Simulation summary

gaseous Ni((CH3)3CNH)Cl; PW6B95-D3(BJ)//ωB97X-D3(BJ) (remark: the singlet is spin-contaminated, so the true gap may be twice this); singlet–triplet splitting E(S) − E(T): 37.6 kJ/mol
bixbyite In<sub>2</sub>O<sub>3</sub> (space group Ia-3, #206), Cd<sub>In</sub> center, on In bonded to 6 O at 2.19 Å on average, magnetization 2 μB per cell at charge +1 and 1 μB per cell at charge 0; HISS (remark: the same atoms are lower as another defect; such values missed their lab check); Franck–Condon shift d<sub>FC</sub> in charge state +1, from the geometry of charge state 0: 1.17 eV; Huang–Rhys factor in charge state +1, starting from the geometry of charge state 0: 41; ħΩ (charge +1, +1/0 configuration coordinate): 25 meV; Franck–Condon shift d<sub>FC</sub> in charge state 0, from the geometry of charge state +1: 0.98 eV; Huang–Rhys factor in charge state 0, starting from the geometry of charge state +1: 32; ħΩ (charge 0, +1/0 configuration coordinate): 27 meV
wurtzite AlN (space group P63mc), Co on Al's site, charge -1, spin 3/2, about C3v symmetry, nucleus: Al with 4 N at 1.89 Å, 4.99 Å from the atom with the most spin; DD-PBE0 on HSE06 geometries; ²⁷Al C<sub>Q</sub>: 0.54 MHz; net spin within the atom's Voronoi cell: 0.001 electrons
a C vacancy near the interface of nitrided SiO2 on the polar faces of 4H-SiC, 3.2 Å into the 4H-SiC from interface 2, the C face, (000-1), of 4H-SiC against nitrided SiO2, at a site bonded to 4 Si; HSE (remark: one site in one model; the carrier is trapped on other atoms nearby; involves a charge that breaks a bond of the interface's own; this method missed its lab check); A<sub>iso</sub>(C-13) at the site of maximum spin density, q = +1: 71.2 MHz
antipolar orthorhombic (Pbca) HfO2 with Ba on 3.12% of the cation sites and Ta on 6.25% of the cation sites, stress-free, one quasi-random Hf29Ta2BaO64 cell; GGA-PBEsol (remark: not checked against measurements); minimum pseudocubic lattice parameter: 5.008 Å; intermediate pseudocubic lattice parameter: 5.066 Å; length of the longest pseudocubic cell edge: 5.232 Å
Ru(0001) surface with a 1/4 ML p(2×2) oxygen adlayer in hcp hollow sites, Si atom (bonded to C and 3 Cl) of intact adsorbed SiMeCl3, adsorbed at a surface density of 0.99 × 10¹⁴ per cm²; RPBE ΔSCF on r2SCAN+rVV10 geometries (remark: its lab check passed, but had no case like this; at best metastable, as a reacted form is lower); Si 2p3/2 core-level binding energy (CLBE, Fermi-level reference, aligned to one measured peak): 102.64 eV
amorphous In-Ga-O with In:Ga = 1:5, O atom (bonded to 1 In and 2 Ga; 2.97 Å from the defect) at an O vacancy holding one H (charge -1; as H on metal; the missing O was bonded to 3 Ga; nearest metals Ga at 1.4 Å, Ga at 1.9 Å, Ga at 2.0 Å, Ga at 3.2 Å and Ga at 3.5 Å); r²SCAN (remark: such values missed their lab check; a learned potential made the glass; metals trap two of the electrons, and in HSE06 such forms are almost never as stable as charge +1); oxygen-17 quadrupolar coupling C_Q: 5.16 MHz; η<sub>Q</sub>: 0.52
Ga<sub>2</sub>O<sub>3</sub> with an amorphous structure, O atom (bonded to 3 Ga; 2.64 Å from the defect) at an O vacancy holding one H (charge -1; as H on metal; the missing O was bonded to 3 Ga; nearest metals Ga at 1.5 Å, Ga at 1.7 Å, Ga at 2.0 Å, Ga at 3.1 Å and Ga at 3.3 Å); r²SCAN (remark: not checked against measurements; a learned potential made the glass; metals trap two of the electrons; without the cell's charged background, about 0.2 eV higher per unit of positive charge; with the core hole its sign may differ); initial-state oxygen 1s core-electron binding energy minus its mean value in the film without defects: -0.49 eV; O 1s binding energy shift in the initial-state approximation, relative to the same atom without the defect: -0.04 eV